Task: estimate the r2SCAN+rVV10 result for a free-standing ZrO2 slab (parent phase: antipolar orthorhombic Pbca, orientation: (001), cation layers: 6) (indexed in a 10.1 × 5.3 × 5.1 Å basis, double-sided HF adsorption, 2 per side per 53 Å² cell) (remark: not checked against measurements).
Answer: surface stress along the cell's 5.26 Å edge (positive if tensile) 0.33 N/m, surface stress perpendicular to the cell's 5.26 Å edge (positive if tensile) 0.58 N/m and magnitude of the shear surface stress along the cell's 5.26 Å edge 0.00 N/m